{"compound": "free-standing defect-free H-phase WSe2 monolayer with one Mn adatom, at 4% biaxial tensile strain", "method": "r²SCAN+rVV10", "remark": "not checked against measurements; assumes that the spin changes freely", "penetration barrier through the sheet from the most stable site [eV]": 1.23}
{"compound": "single Pt atom on freestanding pristine monolayer 1T-HfSe2", "method": "HSE06+rVV10 on r²SCAN+rVV10 geometries", "remark": "not checked against measurements", "penetration barrier through the sheet from the most stable site [eV]": 1.70}
{"compound": "one Sn atom on suspended single-layer 1T-PtSe2 with a closest-spaced pair of V_Se, one per face", "method": "HSE06+rVV10 on r²SCAN+rVV10 geometries", "remark": "not checked against measurements; leaving the opening costs more", "penetration barrier through the sheet from the most stable site [eV]": 1.49}
{"compound": "single Sc atom on free-standing monolayer 1H-MoTe2 with one Te of the top layer substituted by O", "method": "r²SCAN+rVV10", "remark": "not checked against measurements; the highest hop lies on one face, not in the crossing; at its deepest site the atom has taken the place of one Mo, which it pushed off", "penetration barrier through the sheet from the most stable site [eV]": 3.28}
{"compound": "one niobium atom on an unsupported 1T-phase SnS2 monolayer with one sulfur vacancy on the upper side", "method": "r²SCAN+rVV10", "remark": "not checked against measurements; may not be converged", "penetration barrier through the sheet from the most stable site [eV]": 2.86}
{"compound": "one Hf atom on free-standing monolayer 1H-WSe2 with two neighbouring empty Se columns", "method": "r²SCAN+rVV10", "remark": "not checked against measurements; leaving the opening costs more; at its deepest site the atom has taken the place of one W, which it pushed off", "penetration barrier through the sheet from the most stable site [eV]": 1.41}
{"compound": "free-standing defect-free H-phase WSe2 monolayer with one Al adatom, at 4% biaxial tensile strain", "method": "r²SCAN+rVV10", "remark": "not checked against measurements; at its deepest site the atom has taken the place of one W, which it pushed off", "penetration barrier through the sheet from the most stable site [eV]": 1.67}
{"compound": "single Ga atom on freestanding 1H-phase MoTe2 monolayer with two Te vacancies on opposite faces at nearest sites", "method": "HSE06+rVV10 on r²SCAN+rVV10 geometries", "remark": "not checked against measurements; leaving the opening costs more; at its deepest site the atom has taken the place of one Mo, which it pushed off", "penetration barrier through the sheet from the most stable site [eV]": 1.29}
{"compound": "free-standing defect-free H-phase WSe2 monolayer with one Ti adatom, at 4% biaxial tensile strain", "method": "rev-vdW-DF2 on r²SCAN+rVV10 geometries", "remark": "not checked against measurements; may not be converged; assumes that the spin changes freely; at its deepest site the atom has taken the place of one W, which it pushed off", "penetration barrier through the sheet from the most stable site [eV]": 2.04}